Computed values

## orthorhombic V3MoN4 in #42
DFT-r2SCAN results
r2SCAN plasma frequency: 3.44 eV
300 K resistivity of 8-nm-wide square nanowires calculated with the r²SCAN functional: 14.3 μΩ·cm
electron-phonon resistivity at 77 K in the Ziman approximation: 0.29 μΩ·cm
τ_Drude (300 K, r2SCAN): 37.2 fs
r2SCAN phonon-limited TCR at room temperature: 0.518 % per K
resistivity ratio of the least conductive to the most conductive direction at the r2SCAN level: 1.47

## orthorhombic Be2NiO3 in #36
DFT-r2SCAN results
density ρ: 4.27 g/cc
formation energy with respect to competing phases: 115 meV/atom
energy of cohesion: 5.72 eV per atom

## rhombohedral Co4Be2Ge3 in #166
PBEsol, harmonic results
minimum PBEsol ω_opt at Γ (< 0 if imaginary): 111 cm⁻¹
highest zone-centre vibrational frequency in PBEsol neglecting LO–TO splitting: 436 cm⁻¹
PBEsol-calculated frequency of the lowest-lying cell-doubling phonon (negative for an unstable mode): 61 cm⁻¹
most negative imaginary-mode wavenumber calculated with the PBEsol functional (0 if none): 0 cm⁻¹
PBEsol highest phonon frequency ω_max: 441 cm⁻¹
average phonon wavenumber in GGA-PBEsol: 251 cm⁻¹

## LuSc5Au6Sb8 in R3m
r²SCAN+rVV10 results
formation enthalpy: -0.65 eV per atom